First-principles data

Sr2NiP (Amm2) (on the lattice of Ca2NiP) was studied in DFT (PBEsol), where its phonon-limited resistivity at 300 K equals 62.9 μΩ cm.
ordered Ta0.5Nb0.5W (C2/m, monoclinic) was studied in DFT (PBEsol), where its phonon-limited resistivity at 300 K equals 5.6 μΩ cm.
LaZnGa2 (R-3m, rhombohedral) was studied in r2SCAN meta-GGA, where its phonon-limited resistivity at 300 K equals 27.5 μΩ cm.
K2NbRuO6 (Fm-3m, cubic) was studied in r2SCAN meta-GGA, where its phonon-limited resistivity at 300 K equals 22.9 μΩ cm.
Within DFT (PBEsol), Ca4AlAs (P4/mmm) (remark: doubtful) is found to have a phonon-limited resistivity at 300 K of 88.9 μΩ cm.
Ti3Sn (I4/mmm, tetragonal) was studied in DFT (PBEsol), where its phonon-limited resistivity at 300 K equals 55.6 μΩ cm.
ZrTiW4 (F-43m) was studied in DFT (PBEsol), where its phonon-limited resistivity at 300 K equals 12.4 μΩ cm.
Within DFT (PBEsol), HfTi4ZrN6 (P4/mmm) is found to have a phonon-limited resistivity at 300 K of 24.5 μΩ cm.
Mg2IrAl3 (R-3m, rhombohedral) was studied in r2SCAN meta-GGA, where its phonon-limited resistivity at 300 K equals 20.8 μΩ cm.
LuSc2InN (P4/mmm, tetragonal) was studied in r2SCAN meta-GGA, where its phonon-limited resistivity at 300 K equals 22.8 μΩ cm.
Within DFT (PBEsol), RuCu3 (Pm-3m, cubic) is found to have a phonon-limited resistivity at 300 K of 24.6 μΩ cm.
Within DFT (PBEsol), B2 RhGa (Pm-3m, cubic) is found to have a phonon-limited resistivity at 300 K of 11.6 μΩ cm.